Simulation summary

WC run on Cu2InAlTe4 in #121 (remark: doubtful: the gap is so narrow that the bands may be inverted) finished: orientationally averaged effective hole mass (harmonic average) = 0.135 m₀
PBE0 run on HgMnO3 in #148, neutral mercury-on-manganese antisite defect, 40-atom supercell (remark: doubtful) finished: calculated widest gap in the density of states around EF = 1.862 eV
DFT (r2SCAN) run on LiTl in #221, (110) surface, slab thickness = 16.9 Å finished: average nearest-neighbor distance ⟨dNN⟩ = 2.956 Å, geometric slab thickness excluding atomic radii = 14.81 Å, minimum nearest-neighbour distance = 2.914 Å
DFT (PBEsol) run on MnFeCoNi in #156, (11-20) surface, slab thickness = 6.1 Å (remark: doubtful: the cells may differ in a second way, such as a distortion that only some of them made, so their differences needn't come from the stated change) finished: net magnetic moment μ = 1.74 μ_B/atom